Simulation summary

Within r2SCAN+rVV10, a freestanding sheet of Tl2ZrBr6 in R-3 (thickness of 2 layers) is found to have an ionization energy of 7.0 eV.
Within HSEsol, the (010) surface of Ba2ThCu2Se5 in C2/m (6.3 Å film) is found to have an ionization energy of 4.4 eV.
A freestanding sheet of Sc2BiSbTe6 in Cm (1L) was studied in r2SCAN+D3(BJ) (remark: doubtful), where its ionization energy equals 5.4 eV.
scheelite-type lithium scandium tetrafluoride(0 0 1) (5.0 Å thick film) was studied in DFT-PBEsol, where its ionization energy equals 9.1 eV.
The (010) surface of SrCa5O6 in C2/m (5.1 Å film) was studied in r2SCAN+D3(BJ)-ATM, where its ionization energy equals 3.4 eV.
Within r2SCAN+SOC, CsCoF3(11-20) in P63/mmc (6.2 Å thick film) is found to have an ionization energy of 4.2 eV.
A sheet of ZrTiSe4 in C2/m (2 layers) was studied in HSE06+D3(BJ) (remark: doubtful: this k-mesh is coarse for a metal), where its ionization energy equals 5.8 eV.
Within WC, a film with its surfaces parallel to the (110) planes of La3CuO6 (around 10 Å in thickness, indices relative to the ordered structure's axes, outermost O exchanged for Se) is found to have an ionization energy of 5.5 eV.
Within PBEsol+D3(BJ)-ATM, the (010) surface of Ca2SiS4 in Fddd (11.9 Å film) is found to have an ionization energy of 6.0 eV.
A film with its surfaces parallel to the (110) planes of Pb3S2I2 (approximately 12 Å thick, indexed in the unit cell of the ordered structure) was studied in DFT-PBEsol, where its ionization energy equals 5.4 eV.
Within HISS, the (110) surface of rutile MgF2 in P42/mnm (13.1 Å film) is found to have an ionization energy of 11.5 eV.
A film with its surfaces parallel to the (11-20) planes of MgCd2HgTe4 (~9 Å thick) was studied in hybrid DFT (HSE06), where its ionization energy equals 5.8 eV.
Within hybrid DFT (HSE06), hexagonal gadolinium sesquioxide(11-20) in P-3m1 (7.4 Å thick film) is found to have an ionization energy of 4.9 eV.
Within HLE17, a freestanding sheet of SnHgSe2 in R3m (1L) (remark: doubtful) is found to have an ionization energy of 6.4 eV.
K3OBr(1 0 0) in P4/mbm (14.5 Å thick film) was studied in r2SCAN+D3(BJ)-ATM, where its ionization energy equals 1.5 eV.
The (11-20) surface of MgLa2SnO6 in R-3 (5.7 Å film) was studied in DFT (r2SCAN), where its ionization energy equals 6.0 eV.
Within DFT (r2SCAN), the (11-20) surface of Na3LaCl6 in R-3 (14.0 Å film) is found to have an ionization energy of 7.2 eV.
CsLiZrF6(11-20) in P312 (5.5 Å thick film) was studied in BEEF-vdW, where its ionization energy equals 9.3 eV.
Cd5SSe4(1 0 0) in I-4 (19.1 Å thick film) was studied in DFT (r2SCAN), where its ionization energy equals 5.8 eV.
Cu2HgSiS4(1 0 0) in I-42m (5.4 Å thick film) was studied in DFT (r2SCAN), where its ionization energy equals 5.9 eV.
The (010) surface of InGa4P4As in Cm (5.9 Å film) was studied in HISS+SOC, where its ionization energy equals 6.0 eV.
The (001) surface of Al2VO5 in Cmcm (9.6 Å film) was studied in hybrid DFT (HSE06), where its ionization energy equals 7.4 eV.
Hg3STe2(1 0 0) in I-4m2 (8.9 Å thick film) was studied in TASK, where its ionization energy equals 5.2 eV.
Within DFT (r2SCAN), the (0 0 1) facet of beryllium diphosphide (BeP2) in P41212 (12.7 Å thick film) is found to have an ionization energy of 5.6 eV.
Within HSE12s, the (1 1 0) facet of distrontium diphosphate (Sr2P2O7) in C2/m (17.0 Å thick film) is found to have an ionization energy of 6.8 eV.
SrMnF6(11-20) in R-3m (10.7 Å thick film) was studied in HISS, where its ionization energy equals 11.8 eV.
The (100) surface of stannite Cu2HgSiTe4 in I-42m (15.2 Å film) was studied in BEEF-vdW, where its ionization energy equals 5.0 eV.
Within r2SCAN+D4, B5N4P(1 0 0) in I-4 (12.1 Å thick film) is found to have an ionization energy of 5.3 eV.
Within r2SCAN+rVV10, the (100) surface of PbClI in P4/nmm (9.5 Å film) is found to have an ionization energy of 6.7 eV.
thenardite-type cadmium orthosilicate(0 0 1) (5.9 Å thick film) was studied in r2SCAN+D3(BJ)-ATM, where its ionization energy equals 6.9 eV.
Within hybrid DFT (HSE06), the (100) surface of MgPbS2 in C2/m (5.6 Å film) is found to have an ionization energy of 5.1 eV.
Within DFT (LDA), Pb2SO4F2(0 0 1) in C2/c (4.1 Å thick film) is found to have an ionization energy of 6.3 eV.